Simulation summary

With HSE06, we obtain for a sheet of CrPS₄ an electron affinity χ of 4.44 eV.
With r²SCAN, we obtain for cubic ordered Sr₀.₂₅Ca₀.₇₅Po (Pm3̄m, cubic) ((110) biaxial strain, ε = +0.5%) an orientationally averaged effective hole mass (harmonic average) of 0.272 m₀, a 50th-percentile optical transition energy of 4.786 eV, an E_strain of 0.310 meV atom⁻¹ and an average of the two in-plane principal stresses (tension taken as positive) of 0.339 GPa.
With TASK, we obtain for triclinic Ga₇N₃Sb₂As₂ (P1, triclinic) a 50th-percentile optical transition energy of 4.580 eV.
Calculations on monoclinic Sr₂GeS₄ (P2₁/m, monoclinic) with PBEsol yield a cell volume per atom of 24.3 Å³/atom.
Calculations on Sc5RuAg4 (P4/mmm) with MS1 yield a cell volume per atom of 19.2 Å³/atom.
With r2SCAN+D3(BJ), we obtain for triclinic C₆H₁₂N₄O₈Ge (P1̄, triclinic) a formation energy from the elements of -0.36 eV per atom.
Calculations on cubic Ag₃TlZrS₄ (P4̄3m, cubic) with HSE06 yield a calculated minimum direct band gap of 3.500 eV, a VRH shear modulus G of 7.69 GPa, an E_VRH of 21.38 GPa, an elastic stiffness c11 of 55.33 GPa, an elastic stiffness c12 of 21.26 GPa and an elastic stiffness c44 of 4.22 GPa.
Calculations on orthorhombic RhNiAgIr₃ (Amm2, orthorhombic) with r²SCAN yield a calculated density of 16.44 g/cc, an average nearest-neighbor distance ⟨d_NN⟩ of 2.562 Å, an a-axis length of 2.727 Å, a lattice parameter b of 4.484 Å, a cell length c of 13.98 Å and an average distance from the Ir site to its first coordination shell of 2.808 Å.
With HSE06, we obtain for orthorhombic Ag₃GeTe₄ (Pmn2₁, orthorhombic) (remark: doubtful: it includes the strain energy of another functional's geometry) a formation energy from the elements of -0.12 eV per atom.
With vdW-DF-C09, we obtain for Na2SnBrI3 (I4mm) (at 1.5 GPa) an orientationally averaged effective hole mass (harmonic average) of 0.086 m₀.
With PBEsol, we obtain for YGeTaO6 (P-31c) a cell volume per atom of 12.1 Å³/atom.
Calculations on Mg7S2Se2Te3 (R3m) (-2.25% biaxial strain in the (11-20) plane) with PET-OMAD-S (machine-learned potential) yield an E_strain of 5.639 meV atom⁻¹ and an average of the two in-plane principal stresses (tension taken as positive) of -1.409 GPa.
Calculations on orthorhombic ordered Hf₀.₂₅Ti₀.₇₅Si (Pmmm, orthorhombic) (-3% [100] uniaxial strain) with r²SCAN yield a distance from Si to its farthest first-shell neighbor of 2.954 Å and an average transverse strain of 1.097 %.
Calculations on tetragonal BaHfSn₂O₆ (P4mm, tetragonal) with MACE-MPA-0 (machine-learned potential) yield a formation energy from the elements of -2.48 eV per atom.
Calculations on Nb2MnSe4 (C2/m) (no spin) with PBEsol yield an a-axis length of 13.14 Å, a lattice parameter b of 3.374 Å, a cell length c of 6.205 Å, a calculated density of 7.470 g/cc and an average nearest-neighbor distance ⟨d_NN⟩ of 2.457 Å.
Calculations on CsSnBr3 (P4/mbm) (+1.5% biaxial strain in the (001) plane) with r²SCAN yield a cell volume per atom of 40.1 Å³/atom.
Calculations on Hg3ZnSe2Te2 (R3m) with SCAN0 yield a calculated minimum direct band gap of 0.524 eV.
With HSE06, we obtain for rhombohedral KTlI₂ (R3̄m, rhombohedral) a calculated minimum direct band gap of 3.826 eV, a VRH shear modulus G of 5.89 GPa, an E_VRH of 15.27 GPa, an elastic stiffness c11 of 19.81 GPa, an elastic stiffness c12 of 7.14 GPa and an elastic stiffness c13 of 10.31 GPa.
Calculations on trigonal Mn₂Pd₃Ge (P3̄m1, trigonal) (P = 6 GPa) with r²SCAN yield an aggregate shear-wave velocity V_S of 1.841 km s⁻¹ and a Debye temperature Θ_D from the average sound velocity of 255.7 K.
With WC, we obtain for tetragonal Sr₂CrTaO₆ (P4/mbm, tetragonal) (spin-polarized, FM) a highest spin magnetic moment among all atomic sites of 2.544 μ_B.
Calculations on tetragonal AgZnNbO₄ (I4̄, tetragonal) with SG4 yield a CBM effective mass of 0.61 m₀.
Calculations on monoclinic Ca₃CoC₄ (C2/m, monoclinic) with r2SCAN+rVV10 yield a cell volume per atom of 15.1 Å³/atom.
With PBEsol, we obtain for rhombohedral Si₇Ge₂Sn₅ (R3m, rhombohedral) ((101̄0) biaxial strain, ε = -2.4%) an E_strain of 12.65 meV atom⁻¹ and an average of the two in-plane principal stresses (tension taken as positive) of -3.358 GPa.
With r2SCAN+D3(BJ), we obtain for trigonal SrMn₂O₈ (P3̄m1, trigonal) a calculated band gap of 1.92 eV.
With r²SCAN, we obtain for monoclinic ordered Zn₀.₃₇₅Hg₀.₆₂₅Se₀.₅Te₀.₅ (Cm, monoclinic) a calculated band gap of 0.00 eV.
With PBEsol, we obtain for rhombohedral Zr₄Ir₂Co (R3̄m, rhombohedral) (P = 8 GPa) a cell volume per atom of 17.9 Å³/atom.
With r²SCAN, we obtain for rhombohedral Pb₄CdS₂Se₃ (R3m, rhombohedral) a calculated density of 7.657 g/cc, an average nearest-neighbor distance ⟨d_NN⟩ of 2.965 Å, an a-axis length of 4.238 Å, a cell length c of 51.96 Å and a mean Cd-site bond distance (CN = 6) of 2.854 Å.
With PBEsol, we obtain for Sc4CoAg3 (P4/mmm) a density of states within about 0.2 eV of the Fermi energy of 0.864 states/eV per atom, a DOS spin polarization near E_F of -3.19 %, a highest spin magnetic moment among all atomic sites of 0.657 μ_B, a magnetocrystalline anisotropy energy E_MCA (positive favors an easy axis) of 0.000 meV atom⁻¹, a MCA energy density (+ easy axis, − easy plane) of -0.002 MJ/m³ and an orbital magnetic moment of the most magnetic element of 0.040 μ_B.
Calculations on rhombohedral MgZnAsH (R3̄m, rhombohedral) with PBEsol yield a CBM effective mass of 0.23 m₀.
Calculations on orthorhombic Rb₂TlAs (Amm2, orthorhombic) with HSE06 yield a calculated band gap of 0.67 eV.
Calculations on orthorhombic Si₂CP₄ (Aea2, orthorhombic) (shear strain of +5.4% between the [010] and [100] directions) with sX-LDA yield a calculated minimum direct band gap of 0.929 eV.
Calculations on CuCo5 (Cmmm) with HSE06 (remark: doubtful: the cell isn't fully relaxed) yield a calculated band gap of 0.00 eV.